## hexagonal Sr-Cu-Ag-Zn compound Sr₆CuAg₅Zn₆ (P6̄2m)
BEEF-vdW results
remark: doubtful: it includes the strain energy of another functional's geometry
energy of mixing from SrAgZn and SrCuZn in the P-62m structure: -3.298 meV/atom